1. Nb2Ta4W (space group Cm, #8): PBEsol density of states N(E) averaged over approximately EF ± 0.4 eV 1.169 states/eV per atom, E_mix (ref. WNb6 and WTa6, both C2/m) -1.445 meV atom⁻¹